DFT results

[r²SCAN] bixbyite In2O3 (Ia-3), Al on In's site next to N on O's site, charge +2, C1 symmetry: N-O bond distance at the defect site = 1.382 Å, interatomic distance d_Al–O from the defect Al, averaged over 2 adjacent O atoms = 1.860 Å, net integrated spin magnetization = 1 Bohr magnetons
[PBEsol at r²SCAN's lattice] HfZrO4 (HZO) (No. 7), nearest-neighbor N_O–Y_Zr pair, polar ortho. phase, Hf and Zr (001) planes stacked alternately, O site of coordination number 3, net charge +1, C1 defect symmetry: N-O bond distance at the defect site = 1.368 Å